Calculated properties

Nb4N3 (I4/mmm), F interstitial (F_i), kick-out configuration with F on the N site, in equilibrium with 1 bar F2, provided no compound precipitates by RPBE on rescaled r²SCAN geometries (remark: not checked against measurements; the lowest interstitial has a host atom off its site, which may take a high barrier to reach; beyond the dilute limit, so only a formal value) -> log10 of the solubility in F atoms per host atom (100 °C) 4.8, log10 of the solubility in F atoms per host atom (400 °C) 0.9, log10 of the solubility in F atoms per host atom (800 °C) -0.8
a free-standing (001) film of 6 cation layers cut from monoclinic (P21/c) ZrO2, 2×1 cell, bare, doped with 2 Sm for Zr and 1 O vacancy per 54 Å² cell, dopants in the outermost cation layer by one-shot HSE06 on r²SCAN+rVV10 orbitals and geometries (remark: not checked against measurements) -> solution energy (taking up bixbyite Sm2O3 and giving off monoclinic ZrO2) -0.109 eV per Sm
silicon dangling bond back-bonded to three N atoms with an S atom added, near the interface of SiO2 on Si3N4, 6.8 Å deep in a-Si3N4, measured from interface 1 by HSE06 (remark: one site in one model; the site was built around H, so may be tight; a lower structure may be missing; the passivant also bonds to other atoms; not checked against measurements) -> binding energy (positive if bound) relative to a free S atom (charge +1 before and after) 2.12 eV, binding energy (positive if bound) relative to a free S atom (charge -1 before and after) 4.52 eV, binding energy (positive if bound) relative to a free S atom (Fermi level at mid-gap of amorphous Si3N4) 2.12 eV, binding energy (positive if bound) relative to a free S atom (Fermi level at the CBM of amorphous Si3N4) 7.26 eV
Nb2O5 (amorphous), reaction Nb-O + H2 → Nb-H + H-O of one molecule with one Nb-O bond, single reaction site picked for a low TS: breaking bond 3.99 Å, first shell of attacked Nb 6 O, first shell of leaving O 2 Nb, angles to the bond at leaving atom 55° and 167° by r²SCAN on r²SCAN+rVV10 geometries (remark: barely checked against measurements; a learned potential made the glass; other bonds change too; probably about 0.2 eV too low, to judge by coupled cluster on molecules; the search is unsure in glasses with a metal; reducing the cations instead may be far more favourable; the attacked bond doesn't fully break; counted from a lower form of the glass) -> transition-state energy (relative to the free gas and the empty glass) 0.77 eV
two parallel MoSi2N4 layers in the registry midway between AbBcBbA BcCaCcB and AbBcBbA CaAbAaC, out-of-plane pressure of 4 GPa, stacking labeled bottom to top, anions in uppercase by LDA (remark: not checked against measurements) -> energy (enthalpy) relative to AbBcBbA BcCaCcB stacking 25.27 meV per unit cell, interlayer spacing between the facing atomic planes 2.765 Å
SiH3N(CH3)2 adsorbed on Si-terminated CoSi2(111) precovered with 2.7 Me-amd per nm², 1.49 nm² cell, Me-amd: N,N'-dimethylacetamidinate by RPBE//rev-vdW-DF2 (remark: the same calculation in rev-vdW-DF2 missed its lab check on clean surfaces; an adsorbed state may be short-lived; the layer has a lower arrangement that the search missed) -> adsorption energy (negative if bound) 0.42 eV
bare tetragonal SrTiO3(001), TiO2-ended, ordered monolayer of the amine C6H7N (R-NH2 → RNH2*, R = phenyl) by optB88-vdW on rev-vdW-DF2 geometries (remark: not checked against measurements; a small difference, which magnifies errors; at one density or more, not every molecule is bonded to the surface) -> reaction energy per added molecule (on going from 3.30 to 4.95 per nm², negative if favourable) -1.0 eV
hydroxylated monoclinic ZrO2(001), with 7.5 bridging OH per nm², band of the antisymmetric Zr-O stretch of O bonded to Hf and two Zr (mixed with the skeletal bend at Hf bonded to three Cl and three O; one mode per cell) at the reacting site after the step O-H* + HfCl4 → O-HfCl3* + HCl, 1.1 nm² cell by rev-vdW-DF2 (remark: such values missed their lab check in r2SCAN+rVV10; the product may have lower forms; less sure, as it couples to atoms that were held) -> harmonic wavenumber 552 cm-1
α-Al2O3 (R-3c), Ge on Al's site next to Mg on Al's site, charge -1, spin 1/2, about C3 symmetry, nucleus: O with 2 Al at 1.83 to 1.84 Å, 1 Ge at 2.02 Å and 1 Mg at 2.11 Å, 2.02 Å from the atom with the most spin, mean of 3 alike by r²SCAN on HSE06 geometries (remark: this charge is never the stable one) -> quadrupole coupling eQVzz/h of ¹⁷O 3.29 MHz, net spin on the atom (in its Voronoi cell) 0.057 electrons
gaseous Ir(O2CH), name: (formato)iridium by binary-encounter-Bethe (BEB) theory on G0W0 levels//ωB97X-D3(BJ) (remark: not checked against measurements; a ground state's spin is unsure) -> total electron-impact ionization cross section at 70 eV 13.0 Å², total electron-impact ionization cross section at 100 eV 12.8 Å², total electron-impact ionization cross section at 200 eV 10.5 Å², total electron-impact ionization cross section at 500 eV 6.38 Å², total electron-impact ionization cross section at 1000 eV 3.92 Å²
germanium (Ge), substitutional Ag impurity (AgGe), lowest formation energy configuration for each q by DD-r²SCAN (remark: the spin is unsure) -> relaxation volume (charge -1, Fermi level at the valence band top) 5.4 Å³, relaxation volume (charge -1, Fermi level at the conduction band bottom) -2.3 Å³, slope of the formation energy with tensile biaxial strain in the (001) plane (charge -1, Fermi level at the valence band top, minimum over orientations) -161 meV/%, slope of the formation energy with tensile biaxial strain in the (001) plane (charge -1, Fermi level at the valence band top, maximum over orientations) 32 meV/%, slope of the formation energy with tensile strain under uniaxial stress along [110] (charge -1, Fermi level at the valence band top, minimum over orientations) -79 meV/%, slope of the formation energy with tensile strain under uniaxial stress along [110] (charge -1, Fermi level at the valence band top, maximum over orientations) 16 meV/%
a-In–Ga–Zn–O with cation ratio In:Ga:Zn = 1:1:4, Zn atom (bonded to 4 O; 3.13 Å from the defect) at an O vacancy holding one H (charge +1; as H on metal; the missing O was bonded to 2 Ga and 2 Zn; nearest metals Ga at 1.8 Å, Ga at 1.9 Å, Zn at 2.5 Å, Zn at 2.7 Å and Zn at 3.3 Å) by r2SCAN (remark: not checked against measurements; a learned potential made the glass; includes a lasting rearrangement of the glass; without the cell's charged background, about 0.2 eV higher per unit of positive charge; with the core hole its sign may differ) -> initial-state Zn 1s binding-energy shift (relative to its element's mean in the defect-free film) 0.64 eV, initial-state Zn 1s binding-energy shift (relative to the same atom without the defect) 0.22 eV
aqueous cleavage of the Si-O bond of Si(OSi(OH)3)F2-OSi(OH)3 (a cluster model of SiO2) by HF2⁻, explicit solvation by 3 further H2O, 1 mol dm⁻³ etchant, by an associative mechanism by r²SCAN-D4/SMD//B3LYP-D4 (remark: this method missed its lab check) -> Gibbs energy of the fourth transition state relative to the separated reactants (Si-O breaks, 25 °C) -9.9 kJ/mol, Gibbs energy of the product complex relative to the separated reactants (25 °C) -33.4 kJ/mol
wurtzite GaN (P63mc), In on Ga's site next to Mn on Ga's site, charge -1, spin 5/2, about Cs symmetry, nucleus: Ga with 4 N at 1.90 to 1.96 Å, 3.16 Å from the atom with the most spin, mean of 2 alike by PBEsol on HSE06 geometries -> quadrupole coupling eQVzz/h of ⁶⁹Ga -11.7 MHz, net spin on the atom (in its Voronoi cell) 0.016 electrons
4H-silicon carbide (P63mc), complex of an As dopant on a Si site and a Ti dopant on a Si site (AsSi–TiSi), lowest formation energy configuration for each q by HSE06 (remark: not checked against measurements) -> lowest principal value of the elastic dipole (positive if it expands the crystal) (charge 0) 9.0 eV, middle principal value of the elastic dipole (positive if it expands the crystal) (charge 0) 14.0 eV, highest principal value of the elastic dipole (positive if it expands the crystal) (charge 0) 16.4 eV
c-boron arsenide, complex of antisite As on the B sublattice and a Be dopant on a B site (AsB–BeB), lowest formation energy configuration for each q by DD-r²SCAN (remark: not checked against measurements) -> lowest principal value of the elastic dipole (positive if it expands the crystal) (charge +1, Fermi level at the valence band top) 18.8 eV, middle principal value of the elastic dipole (positive if it expands the crystal) (charge +1, Fermi level at the valence band top) 20.2 eV, highest principal value of the elastic dipole (positive if it expands the crystal) (charge +1, Fermi level at the valence band top) 20.6 eV
slab model of the monoclinic Hf0.5Zr0.5O2 (-111) surface (P21/c, free-standing, 6 cation layers), Hf and Zr in alternate planes, with 2 H2O taken up on each face, doped with 2 N for O and 1 O vacancy per 44 Å² cell, dopants in the second cation layer at the face with the higher vacuum level before doping by r²SCAN+rVV10 (remark: this method missed its lab check) -> segregation energy from the film's middle (negative if favorable) -0.046 eV per N
hafnium silicate (HfSiO4) (I41/amd), vanadium dopant on a Hf site, charge -1, spin 1, about Cs symmetry, nucleus: O with 1 Si at 1.59 Å and 1 Hf at 2.00 Å, 2.7 Å from the atom with the most spin by PBEsol on HSE06 geometries -> isotropic ¹⁷O hyperfine coupling a -8.23 MHz, axial ¹⁷O hyperfine coupling b (A∥ = a + 2b) -1.93 MHz, quadrupole coupling eQVzz/h of ¹⁷O -3.18 MHz, net spin on the atom (in its Voronoi cell) 0.026 electrons
fluorinated wurtzite ZnO(10-10), with 11.9 F per nm², O atom (bonded to H and C; donating an H bond to O) of intact adsorbed acetylacetone (enol), coverage 0.75 per nm² by PBEsol ΔSCF on r²SCAN+rVV10 geometries (remark: its lab check passed, but had no case like this; the surface is metastable, as it has a lower form; at best metastable, as a reacted form is lower; a bond of the surface opens) -> core-level O 1s binding energy (from the vacuum level of the adsorbate-free surface, calibrated to one measured line) 539.92 eV, core-level O 1s binding-energy shift (relative to the substrate's own line) 2.73 eV
α-quartz SiO2(0001) with 9.7 geminal silanols per nm², after adding 2.8 HF per nm², one impact of a neutral 25 eV Ar atom, incident along the normal, on a line that passes 1.49 Å from H 2.4 Å above the top and 1.65 Å from O 1.6 Å above the top, slab at 0 K, depths below the host's highest atom, negative above it by r²SCAN molecular dynamics (remark: the total energy wasn't well conserved; one trajectory, not a mean) -> kinetic energy of the slab (at 38.4 fs) 5.87 eV, kinetic energy of the slab (at 39.9 fs) 7.08 eV, kinetic energy of the slab (at 81.2 fs) 9.63 eV, kinetic energy of the slab (at 158.7 fs) 10.20 eV, kinetic energy of the slab (at 250.9 fs) 9.11 eV, kinetic energy of the slab (at 304.8 fs) 7.54 eV
HCOO* on PhEt-covered Mo(321) (1.2 PhEt nm⁻²), 1.67 nm² cell, PhEt: ethylbenzene by rev-vdW-DF2 (remark: this method missed its lab check on clean surfaces) -> formation energy (against H2O(g), CH4(g) and H2(g)) -0.43 eV
O vacancy near the interface of orthorhombic Hf0.5Zr0.5O2(100) on amorphous Al2O3, 3.9 Å into the amorphous Al2O3 from interface 2, at a site bonded to 3 Al, Fermi level at the VBM of orthorhombic Hf0.5Zr0.5O2, against O2 molecules by HSE06 (remark: one site in one model; not converged with the cell's size; not checked against measurements) -> formation energy (charge 0) 6.40 eV
bare (001) surface of monoclinic HfO2, surface Hf atom (bonded to 6 O; 0.8 Å below the adsorbate-free surface's top heavy atom) beside intact adsorbed SiH4, coverage 0.95 × 10¹⁴ cm⁻² by HSE06 ΔSCF on r²SCAN+rVV10 geometries (remark: its lab check passed, but had no case like this; the surface is metastable, as it has a lower form; at best metastable, as a reacted form is lower; a bond of the surface opens; less sure for a transition metal in a compound) -> core-level Hf 4f7/2 binding-energy shift (relative to the substrate's own line) 0.13 eV
bare hexagonal La2O3(0001), etch step CH3F(g) → CH3 (on 1 O) + F (on 3 La), with the surface's La-O formed (CH3F breaking its C-F bond), 1.20 nm² cell by r²SCAN+rVV10 -> change in the cell's outward dipole (with the products adsorbed, from the surface before the step) 0.07 e Å
amorphous oxide of In and Ga in the atomic ratio 1:5, Ga atom (bonded to 4 O; to 5 O without the defect; 2.22 Å from the defect) at an O vacancy holding one H (charge +1; as H on metal; the missing O was bonded to 3 Ga; nearest metals Ga at 1.9 Å, Ga at 2.2 Å, Ga at 2.5 Å, Ga at 3.4 Å and Ga at 3.4 Å) by LAK on r²SCAN geometries (remark: such values missed their lab check; a learned potential made the glass; includes a lasting rearrangement of the glass) -> quadrupole coupling C_Q of ⁷¹Ga -23.1 MHz
rock-salt MgO with 1 Ti for Mg and 1 Mg vacancy in 16 formula units, lowest arrangement found, stress-free, space group I4/mmm by DD-PBE0 on r²SCAN+rVV10 geometries (remark: not checked against measurements) -> calculated band gap 6.2 eV
α-In2Se3-type monolayer Ga2SSe2 (Se-Ga-S-Ga-Se, bottom to top), fixed-lattice uniform reversal by r²SCAN+rVV10 (remark: not checked against measurements) -> switching barrier 20.96 meV per 5-atom cell
aluminum-doped cubic-phase ZnS (F-43m) (Al on 3.12% of Zn sites, 8.0×10²⁰ Al atoms per cm³), periodic dopants in the neutral charge state, lattice vectors of the r2SCAN-relaxed undoped host, spin-orbit effects omitted by HSE06 on r²SCAN geometries (remark: not checked against measurements; the sampled k-points may miss some valleys) -> Fermi level above the conduction band edge (undoped host with as many electrons in jellium) 1.058 eV
formerly bare VN(100) after exchanging 6.0 N per nm² for Cl at 3 Cl per N, removal of one surface atom as VCl4(g), cell area 0.67 nm² by RPBE//r²SCAN+rVV10 (remark: not checked against measurements; a rebuilt layer, which a real surface needn't reach; an upper bound; its electronic state is in doubt) -> removal energy (at the easiest site found, with any ligands taken from the surface) 0.57 eV
clean TiN(100) surface after addition of 1.4 Cl/nm², recoil ejection of TiCl from the surface, T = 0 K, supercell area 0.71 nm², one trajectory following a 8.739 eV outward normal recoil of the whole TiCl species, with its Ti atom 2.35 Å deeper than the topmost atom and 5 Ti–N bonds to the surface by r²SCAN molecular dynamics -> kinetic energy of the TiCl along the normal (at 13.2 fs) 7.73 eV, kinetic energy of the TiCl along the normal (at 24.17 fs) 6.15 eV, kinetic energy of the TiCl along the normal (at 38.94 fs) 4.07 eV, kinetic energy of the TiCl along the normal (at 58.43 fs) 2.30 eV, kinetic energy of the TiCl along the normal (at 80.88 fs) 1.45 eV, kinetic energy of the TiCl along the normal (at 111.76 fs) 0.87 eV
all-amorphous HfO2-on-In3GaZn2O8 stack, Zn atom (bonded to 4 O at 1.90 to 2.12 Å; 2.1 Å from the defect's centre; 5.5 Å into the amorphous In3GaZn2O8 from the interface) at an O vacancy (charge +2; 4.0 Å into the amorphous In3GaZn2O8 from the interface) in a stack by HSE06 ΔSCF (remark: atoms' shifts narrowly missed their lab check; one small model of the interface; atoms move off their sites; the defect has rebonded away from its first site) -> core-level Zn 2p binding-energy shift (relative to the same atom without the defect) 0.87 eV
clean (110) surface of NiAl, C atom (bonded to H and 2 C; one of 5 alike) of intact adsorbed phenol, coverage 1.08 × 10¹⁴ cm⁻² by RPBE ΔSCF on r²SCAN+rVV10 geometries (remark: not checked against measurements) -> core-level C 1s binding-energy shift (relative to C bonded to H and 2 C in gaseous phenol, a mean over 5 such atoms, after adding the adsorbate-free surface's work function) -0.94 eV